Formula; System; Method; Remark; Result
R-3m NaN₃(11-20) covered by Cmcm FeAl₆(001); -; r2SCAN+rVV10; this method failed a lab check: work of separation; work of separation 0.60 J/m²
Pt3Zr on amorphous ZrO2; -; r²SCAN; a learned potential made the glass; "work function of the parted electrode 4.321 eV; unrelaxed work of separation 2.246 J/m²"
interface between CuTe and AlGaN₂(10-10); -; r2SCAN with HSE06 band edges; this method failed its lab check; "electron barrier 2.18 eV; hole barrier 2.01 eV"
interface between PtGe₂ and CdTe(110); -; r2SCAN with HSE06 band edges; "this method failed a lab check: a barrier's change between two contacts on one III–V crystal; this method failed a lab check: a barrier's change between two nitrides or other such compounds on Si or Ge"; "electron barrier 0.30 eV; hole barrier 0.95 eV"
R-3 ZnTiO₃(0001) covered by Fm-3m CoSi₂(111); -; r2SCAN+rVV10; -; "shortest distance across 1.78 Å; interface dipole 1.56 eV"
I-42d CuInSe₂(110) grown on I-42d CuGaTe₂(110); -; r2SCAN+rVV10 with HSE06 band edges; -; valence offset (film less substrate) -0.42 eV
P63/mmc BN(0001) on R-3m Sr2NBr(10-14); -; r2SCAN+rVV10 with HSE06 band edges; -; "valence offset (film less substrate) -3.50 eV; conduction offset (film less substrate) -0.86 eV"
R-3 ZnPtF₆(01-12) covered by Pnma NiSi(001); -; r2SCAN+rVV10; -; "shortest distance across 1.59 Å; interface dipole -2.38 eV"
I4/mmm Pt2Si(112) on Pnma GdScO3(100); -; r2SCAN+rVV10 with HSE06 band edges; "this method failed a lab check: a barrier's change between two metals on one substrate; 4f levels left out"; "electron barrier 2.48 eV; hole barrier 3.81 eV"
I41md NbAs(101) on Ia-3d Y3Al5O12(110); -; r2SCAN+rVV10; -; "shortest distance across 1.83 Å; interface dipole 0.96 eV"
Fm-3m Cu(111) on Im-3m Mo(111); -; r2SCAN+rVV10; -; "work of separation 3.36 J/m²; shortest distance across 2.52 Å; contact potential 0.87 eV"
I4/mmm TiAl₃(001) covered by Pnma SrNbO₃(101); -; r2SCAN+rVV10; -; "work of separation 2.60 J/m²; shortest distance across 1.97 Å; contact potential -2.30 eV"
interface between RhTe and O-terminated diamond(110); -; r²SCAN; -; interface energy 2.06 J/m²
P impurity on the Si site at the interface between C54-phase TiSi₂(111) and Si(001); 1.12·10¹⁴ at./cm²; HSE06; "an idealized interface; the same calculation in r2SCAN failed its lab check"; "energy relative to the main interface site (in place of Si, in the interior of Si) 1.18 eV; energy relative to the main interface site (in place of Si, in the third atomic layer of Si) 0.58 eV; energy relative to the main interface site (in place of Si, in the second atomic layer of C54-TiSi2) 0.00 eV; energy relative to the main interface site (in place of Si, in the third atomic layer of C54-TiSi2) 0.13 eV; energy relative to the main interface site (in place of Si, in the interior of C54-TiSi2) 0.28 eV"
Ir(001)/BaWO₄(101) (scheelite type); -; r2SCAN+rVV10; this method failed a lab check: a work of adhesion's change between two substrates; "work of separation 0.78 J/m²; work of adhesion (at most twice the metal's surface energy) 0.78 J/m²; contact angle 141 degrees"
Si→Se substitution at the PtSi(110)/Si(111) junction interface; 1.3·10¹⁴ at./cm²; r²SCAN; "an idealized interface; this method failed its lab check"; "energy relative to the main interface site (in place of Si, in the first atomic layer of PtSi) 0.00 eV; energy relative to the main interface site (in place of Si, in the interior of PtSi) 2.42 eV"